First-principles data

F-decorated Σ5 (310)[001] symmetric tilt GB in face-centred cubic Rh, solute coverage 1.09 atoms/nm² / DFT (PBEsol) (remark: the same calculation in r2SCAN missed its lab check) / lowest segregation energy E_seg,min with respect to the most stable solute site in bulk Rh (negative if bound) -1.56 eV